Formula & Space group & System & observed & Functional & Remark & Result \\
\hline
scandium(III) telluride (Sc$_2$Te$_3$) & R$\bar{3}$m & ultrathin sheet, 1 layer & - & LDA & - & calculated energy gap 0.4 eV \\
Cs2KRbS6 & Cm & - & - & GGA-PBEsol & - & mean interatomic distance between rubidium and its 9 nearest neighbouring atoms 3.457 Å; mean interatomic distance between potassium and its 9 nearest neighbouring atoms 3.441 Å \\
Bi$_3$SbSeTe$_5$ & Pm & ultrathin sheet, 2 layers & - & PBE+D3(BJ) & doubtful & E$_{vac}$ − E$_{VBM}$ 4.9 eV \\
Al$_2$GaInSb$_4$ & I$\bar{4}$2m & - & - & GGA-PBEsol & - & longitudinal wave velocity of the polycrystalline aggregate 4.181 km s⁻¹; isotropic aggregate V$_S$ 2.335 km s⁻¹; Debye temperature Θ$_D$ from the average sound velocity 248.2 K \\
Ge$_3$H & - & ultrathin sheet, with F for the outermost H & - & HSE & - & E$_{vac}$ − E$_{VBM}$ 7.7 eV \\
CuAl & P4/mmm & - & - & PBE+D3(BJ) & - & density of states within about 0.4 eV of the Fermi energy 0.283 states/eV per atom \\
Sr2LaTaAs4 & C2/m & (100) surface, 14.3 Å film & - & GGA-PBE & - & WF 1.8 eV \\
ferroelectric lithium tantalate (11$\bar{2}$0) surface & R3c & 10.3 Å film & bulk LiTaO3 (R3c): smallest direct gap 4.9 eV (298 K) & vdW-DF-C09 & - & calculated direct band gap 3.415 eV \\
TaTiGe$_2$ & Amm2 & - & - & GGA-PBE & - & bulk modulus B$_0$ 144 GPa \\
ZnCdSiO$_4$ & I2$_1$2$_1$2$_1$ & - & - & GGA-PBEsol & - & formation energy from the elements -2.0 eV atom⁻¹ \\
GaAl2NAs2 & Imm2 & (100) surface, 5.7 Å film & - & GGA-PBE & - & surface formation energy 0.7 J/m² \\
Sn$_3$TaSe$_8$ & - & Nb replacing Sn (site 1 of 2) in a sheet, 1 in 6 & - & r²SCAN & - & density of states within about 0.4 eV of the Fermi energy 0.282 states/eV per atom \\
CoAl & C2/m & - & - & GGA-PBE & - & density of states within about 0.2 eV of the Fermi energy 0.691 states/eV per atom; spin polarisation near the Fermi level -24.45 %; largest local spin magnetic moment μ$_{spin}$ 0.547 μB \\
WNbS$_4$ & Pm & - & - & PW91 & - & density of states within about 0.2 eV of the Fermi energy 0.443 states/eV per atom \\
WTaSSe$_3$ & P3m1 & I replacing Se (site 2 of 3), 1 in 12 & - & PBE+D3(BJ) & - & cell parameter a 3.333 Å; lattice parameter c 12.69 Å; average of the 3 shortest interatomic distances from the doping site 2.821 Å; per-atom volume change ΔV/V$_0$ 2.165 % \\
ordered AlSb$_{0.5}$P$_{0.5}$ & P$\bar{4}$m2 & neutral Al-on-Sb antisite, 32-atom cell, from the pure elements & - & revTPSS & doubtful: it includes the strain energy of another functional's geometry & E$_f$ 2.5 eV \\